First-principles data

- Ba2In2SnN4 (space group R-3m): DFT (r2SCAN) theoretical band gap E_g 0.89 eV
- Be11CN6 (space group R3): diffusion Monte Carlo on cohesion (with LDA's fixed nodes, against r2SCAN) diffusion Monte Carlo correction to the cohesive energy -0.26 eV atom⁻¹
- VCu2O5 (space group No. 58): DFT (r2SCAN) volumetric mass density 4.13 g/cm³, ΔE vs. competing phases 53 meV per atom, cohesive energy (E_coh) 4.77 eV atom⁻¹
- Ti5B8N (space group No. 166): DFT (r2SCAN) incompressibility 264 GPa
- MoAl2Se4 (space group No. 1): r2SCAN+rVV10 E_f -0.82 eV atom⁻¹
- Os3ReO8 (space group Immm): DFT (r2SCAN) theoretical band gap E_g 0.00 eV
- AgCs3O (space group No. 221): hybrid DFT (HSE06) theoretical band gap E_g 0.76 eV
- Rh4FeCu3O9 (space group No. 36): r2SCAN+U largest atom-resolved magnetic moment 3.80 μB, μ_0M 0.00 T, lowest energy among non-FM spin configurations, referenced to FM -162 meV per magnetic atom
- La3Ca2Ge5 (space group No. 63): DFT (r2SCAN) E_f -0.85 eV atom⁻¹
- LaTiAs2 (space group Cmcm): r2SCAN+rVV10 largest atom-resolved magnetic moment 0.50 μB, μ_0M 0.00 T, absolute spin polarisation at the Fermi level 0.00 %, lowest energy among non-FM spin configurations, referenced to FM -13 meV per magnetic atom
- Sb4Se5S (space group No. 31): r2SCAN+rVV10 E_f -0.29 eV atom⁻¹
- CrB2 (space group R-3m), double counting: fixed, bands: r2scan, kelvin: 600: r2SCAN+DMFT at 600 K with a fixed double counting magnetic-ion share of the DMFT DOS at the gap edge where that share is smaller (0 if gapless or if a wide band sets the gap) 0.00 %
- V2AlO4 (space group No. 8): r2SCAN+U (remark: not an altermagnet) current spin polarization along the optimal direction 0.00 %, maximum altermagnetic spin splitting 0.00 eV, mean altermagnetic spin-splitting energy ⟨ΔE⟩ 0.000 eV
- W3Ta2Hf (space group No. 160): DFT (r2SCAN) net spin moment 0.00 μB per atom
- CaGa2WTe6 (space group P1): DFT (r2SCAN) volume 34.4 Å^3/atom
- NiGe4 (space group No. 164): DFT (r2SCAN) volumetric mass density 6.30 g/cm³, ΔE vs. competing phases 46 meV per atom, cohesive energy (E_coh) 4.09 eV atom⁻¹, density of states at the Fermi energy 0.21 per eV per atom